compound, symmetry, case, theory, remark, ΔE_sub [eV]
HgTe (mercury telluride), "P3221, no. 154", "As atom occupying a Hg lattice site (As_Hg), 1 of 12 replaced", DFT (r2SCAN), -, 1.44
Pd3Te8, "R-3, no. 148", "Sn atom occupying a Pd lattice site (Sn_Pd), 1 of 9 replaced", r2SCAN+SOC, doubtful: it includes the strain energy of another functional's geometry, 1.05
HfZr2MoC4, P-1, "F substituting for C (next to 2 Hf, 1 Mo and 3 Zr), 1 in 16", r2SCAN+SOC, doubtful: it includes the strain energy of another functional's geometry, -3.19
Pb5S3Se2, "C2/m, no. 12", "Br atom occupying a S lattice site (Br_S) (site 1 of 2), 1 of 9 replaced", DFT-PBEsol, -, -0.06
As2Te3, P-1, "Si substituting for As, 1 in 18", r2SCAN+D3(BJ), -, 0.30
Cd5STe4, "Cm, no. 8", "In atom occupying a Cd lattice site (In_Cd) (site 1 of 5), 1 of 15 replaced", DFT (r2SCAN), doubtful, 0.92
Ga2Na2GeSe6, "Fdd2, no. 43", "Al atom occupying a Ge lattice site (Al_Ge), 1 of 4 replaced", DFT (r2SCAN), -, -0.69
FeSi-type AlPt, -, "Ru atom occupying an Al lattice site (Ru_Al), 1 of 16 replaced", r2SCAN+D3(BJ)-ATM, -, 3.74
modified spinel zinc silicate, -, "Cu atom occupying a Zn lattice site (Cu_Zn) (site 2 of 3), 1 of 8 replaced", AM05, doubtful: it includes the strain energy of another functional's geometry, 2.47
Ag4TeO4S, P213, "Zn substituting for Ag (3-fold site), 1 in 16", DFT-PBEsol, -, -0.45
Hg3Cd3Se2Te4, "P1, no. 1", "As atom occupying a Te lattice site (As_Te) (4-fold site), 1 of 8 replaced", r2SCAN-L, doubtful: it includes the strain energy of another functional's geometry, 1.20
GaCo2Cr, "Fm-3m, no. 225", "Mn atom occupying a Cr lattice site (Mn_Cr), 1 of 8 replaced", PET-OMat-S (machine-learned potential), -, -0.49
epsilon-iron monosilicide, "P213, no. 198", "Zr atom occupying a Fe lattice site (Zr_Fe), 1 of 32 replaced", DFT (r2SCAN), "doubtful: the cells may be in different spin or electronic states, so their differences needn't come from the stated change", 0.80
PdRuLaSi2, "I-4m2, no. 119", "Zr atom occupying a La lattice site (Zr_La), 1 of 9 replaced", hybrid DFT (HSE06), -, 0.80
WAl12, Im-3, "Pb substituting for W, 1 in 4", SevenNet-0 (machine-learned potential), -, 3.88
SnCoNa2O4, "P2/m, no. 10", "N atom occupying an O lattice site (N_O) (3-fold site), 1 of 16 replaced", DFT (r2SCAN), -, 4.18